| Compound | Symmetry | System | Theory | Remark | EA [eV] |
|---|---|---|---|---|---|
| WMoVSe6 | - | neutral Se vacancy (next to 1 V and 2 W) in a sheet, 27-atom cell | HSEsol | doubtful: the step to a band edge, which was taken from another method's bands, may not hold here | 4.85 |
| (100)-oriented AlGa₃Sc₂N₆ surface | C2/m | 13.6 Å film | mBEEF | - | 3.02 |
| Sb₄Se₃Te₃ | - | 2D form | DFT (LDA) | doubtful | 4.95 |
| (11-20)-oriented ZrMgSe₂ surface | P6₃/mmc | 9.3 Å film | HISS | - | 3.53 |
| Sn2PtS4Se2 | - | sheet | SCAN+rVV10 | doubtful | 4.84 |
| Ni2PtF8 | - | (001) film, about 8 Å thick (on the ordered crystal's own axes), with H for the outermost F | hybrid DFT (HSE06) | - | 3.20 |
| Ba3In2O4S2 | I4/mmm | (101) surface, 12.7 Å film | hybrid DFT (HSE06) | - | 3.71 |
| (100)-oriented Zn₂CdPbSe₄ surface | I-4 | 12.2 Å film | hybrid DFT (HSE06) | doubtful: the cells may differ in a second way, such as a distortion that only some of them made, so their differences needn't come from the stated change | 4.09 |
| (11-20)-oriented GaIn₂PSb₂ surface | P3m1 | 8.7 Å film | r²SCAN+rVV10 | - | 3.91 |
| (100)-oriented eta-uranium trioxide surface | - | 5.2 Å film | HLE16 | - | 8.11 |
| Sn₅S₂Se₈ | C2/m | 2D form, 1 layer | BEEF-vdW | - | 5.36 |
| Sn₃Se₃S | - | neutral tin vacancy (V_Sn) (next to 1 S and 3 Se) in a sheet, 28-atom cell | WC | doubtful | 4.67 |
| (11-20)-oriented Cd₂RaP₂ surface | P-3m1 | 4.4 Å film | BEEF-vdW | - | 3.18 |
| (0001)-oriented hexagonal LaH₃O₃ surface | - | 7.6 Å film | BLYP | - | 0.94 |
| copper germanate (CuGeO₃) | P2₁/c | (010) slab, 6.8 Å film | r²SCAN+D3(BJ) | - | 5.93 |
| (110)-oriented Sc₄GeO₈ surface | C2/m | 8.9 Å film | DFT (PBEsol) | - | 1.87 |